First-principles data

| compound | symmetry | system | theory | remark | result | experimental value |
|---|---|---|---|---|---|---|
| InGaZnO₄ (amorphous, quench rate = 270 K/ps) | - | O atom (bonded to 3 In and 1 Ga; 2.96 Å from the defect) at interstitial H (charge -1; as H on metal; nearest metals Zn at 1.7 Å, In at 1.8 Å, Ga at 3.0 Å, Zn at 3.0 Å and Ga at 3.5 Å) | LAK on r²SCAN geometries | such values missed their lab check; a learned potential made the glass; usually not the lowest form at this charge | nuclear quadrupole coupling constant C_Q of ¹⁷O -2.42 MHz | - |
| NiSi(010) (clean surface, Pnma indexing, b = shortest axis) | - | surface Ni atom (bonded to 4 Si, and to Cl of the adsorbate; 0.2 Å above the adsorbate-free surface's top heavy atom; one of 2 alike) beside reacted MoOCl4 (split into Cl3MoO (on Ni and Si) and Cl (on Si)), 0.89 nm⁻² coverage | r²SCAN+rVV10 | the thin slab distorts; the surface is metastable, as it has a lower form; other products may be lower | smallest bonded Ni–Si distance 2.24 Å; longest Ni–Si bond 2.37 Å; surface–adsorbate Ni–Cl bond length 2.29 Å | - |
| aq. reaction producing SiH₃(NH₂) + Si(OH)(NH₂)₂(SiH₃) from Si(NH₂)₂(SiH₃)(NHSiH₃) + H₂O | - | in pure water, 1 M undissociated molecules, continuum solvation only | ωB97M-V/SMD//B3LYP-D4 | checked against only a few measurements | Δ_rG(25 °C) -39.8 kJ/mol; electronic energy of reaction -25.2 kJ/mol | - |
| unimolecular gas-phase decomposition of Ta(NH₂)₅ to Ta(NH₂)₄ + NH₂ | - | - | r²SCAN-D4//ωB97X-D3(BJ) | not checked against measurements | bond dissociation energy at 0 K 3.55 eV | - |
| Ru (elemental ruthenium) | P6₃/mmc | pair of Al atoms, each substituting for Ru,, supercell of 96 sites, relaxed pair distance 5.05 Å, unrelaxed 5.06 Å, 1 shared host neighbour | r2SCAN | - | V_rel(pair) − ΣV_rel(isolated defects) -0.1 Å^3; largest displacement among the host lattice atoms 0.03 Å; partial charge on aluminum from Bader analysis 2.00 e; nearest Al–Ru separation 2.64 Å; Al off-site displacement 0.00 Å | - |
| gas-phase dissociative ionization e⁻ + Zn(EtCp) → Zn + EtCp⁺ + 2 e⁻ | - | - | B2GP-PLYP-D3(BJ)//ωB97X-D3(BJ) | not checked against measurements; a ground state's spin is unsure | 0 K thermochemical threshold energy 8.45 eV | - |
| a-SiO₂ (4.1 OH/nm²) | - | band of the bend of OH bonded to Si (the higher in wavenumber of 2 such; one mode per cell) at the reacting site after the step O-SiHCl2* + H2O → O-SiHCl(OH)* + HCl (earlier: SiHCl3 binds at O-H and loses Cl as HCl), lateral cell size 1.5 nm² | r²SCAN+rVV10 | not checked against measurements; one small patch, and a learned potential made the glass; the product may have lower forms | absolute IR intensity A per cell (E-field perpendicular to the surface) 50 km/mol | - |
| a-InGaZnO (In:Ga:Zn = 3:1:2) | - | O atom (bonded to 2 In, 1 Ga and 1 Zn; 2.67 Å from the defect) at an O vacancy holding two H (charge 0; as two H on metals; the missing O was bonded to 2 In and 1 Ga; nearest metals In at 1.8 Å, Ga at 2.1 Å, In at 2.4 Å, Ga at 3.1 Å and Zn at 3.4 Å) | HSE06 on r²SCAN geometries | such values missed their lab check; a learned potential made the glass; includes a lasting rearrangement of the glass | nuclear quadrupole coupling constant C_Q of ¹⁷O -2.28 MHz | - |
| Si(100)-(2×1):H,OH with one of each on every dimer and all OH along the same edge of the row | - | C atom (in C7H6O; bonded to H and 2 C; one of 5 alike) of reacted benzaldehyde (inserted into a surface Si-Si bond), 0.85 nm⁻² coverage | PBEsol ΔSCF on r²SCAN+rVV10 geometries | not checked against measurements; other products may be lower | core-level C 1s binding-energy shift (relative to C bonded to H and 2 C in gaseous benzaldehyde, 1.38 and 1.39 Å from its heavy neighbours) -1.78 eV | - |
| Co | P63/mmc | (01-16) surface, unreconstructed, vicinal to (0001) | RPBE on rescaled PBEsol geometries | not checked against measurements | surface energy per unit area 2.1 J m⁻² | Co (phase not stated): mean surface energy = 2.282 J/m² (high temperature, printed temperature unit doubtful) |
| oxidation of the Si–Si bond in the silicon cluster model Si(SiH₃)F₂-SiH₃ by HO₂⁻ in aqueous solution | - | explicit solvation by 3 extra waters, 1 molar etchant, oxidation in more than one elementary step | r²SCAN-D4/SMD//B3LYP-D4 | this method missed its lab check | Gibbs energy of the fourth transition state relative to the separated reactants (Si-O forms, Si-Si breaks, O-O breaks and H transfer, 25 °C) -55.0 kJ/mol; product-complex free energy at 25 °C, referenced to the free reactants -580.8 kJ/mol | - |
| unsupported 8-cation-layer Hf₀.₅Zr₀.₅O₂ (011) slab cleaved from the monoclinic P21/c phase | - | alternating Hf and Zr planes, 1 O replaced by NH per 38 Å² cell on each surface | HSE06 on r²SCAN+rVV10 geometries | this method missed its lab check; sensitive to the arrangement of H; the k-mesh can miss a band edge | bulk-referenced IP of the surface with the higher vacuum energy 7.03 eV; IE from the bulk valence band edge (lower-E_vac face) 6.98 eV | - |
| single Co atom adsorbed on Ir(100) | - | - | transition-state theory on RPBE with r²SCAN+rVV10's prefactor | the same calculation in r2SCAN+rVV10 missed its lab check on barriers | single-path hopping rate in the most favorable direction at 25 °C 0.034 s⁻¹; single-path hopping rate in the most favorable direction at 100 °C 24 s⁻¹; single-path hopping rate in the most favorable direction at 250 °C 43000 s⁻¹; single-path hopping rate in the most favorable direction at 400 °C 2.7e+06 s⁻¹ | - |
| clean (101) facet of anatase TiO₂ | - | reaction MoO2Cl* → MoO2* + Cl* (further dissociation; following MoO2Cl2 → MoO2Cl* + Cl*; the grafted Mo is bonded to two O of the surface), 1.16 nm² slab cell | transition-state theory on ωB97M-V//r²SCAN+rVV10 | not checked against measurements | base-10 logarithm of the barrier-crossing rate constant in s⁻¹ at 100 °C -1.3; base-10 logarithm of the barrier-crossing rate constant in s⁻¹ at 200 °C 1.6; base-10 logarithm of the barrier-crossing rate constant in s⁻¹ at 300 °C 3.4; base-10 logarithm of the barrier-crossing rate constant in s⁻¹ at 400 °C 4.7 | - |
| the reaction COOH* → CO* + OH* on Al/Ir-terminated IrAl(110) | - | - | harmonic transition-state theory on r²SCAN+rVV10//rev-vdW-DF2 | the same calculation in rev-vdW-DF2 missed its lab check on barriers | log10 of the forward rate constant in s⁻¹ at 200 °C 4.5; log10 of the forward rate constant in s⁻¹ at 300 °C 6.0; log10 of the forward rate constant in s⁻¹ at 400 °C 7.0; log10 of the backward rate constant in site⁻¹ s⁻¹ at 300 °C and unit coverages -3.7 | - |
| Mo(110) with one threefold-site O atom per two top-layer Mo atoms (2×1 periodicity) | - | surface Mo atom (bonded to O and 10 Mo, and to O of the adsorbate; 1.2 Å below the adsorbate-free surface's top heavy atom; one of 2 alike) beside reacted MeSO3H (split into CH3O3S (on Mo) and H (on O)), 0.89 nm⁻² coverage | RPBE ΔSCF on r²SCAN+rVV10 geometries | its lab check passed, but had no case like this; other products may be lower | Mo 3d5/2 core-level binding energy (CLBE, Fermi-level reference, aligned to one measured peak) 228.02 eV; Mo 3d5/2 CLS relative to the substrate component 0.13 eV | - |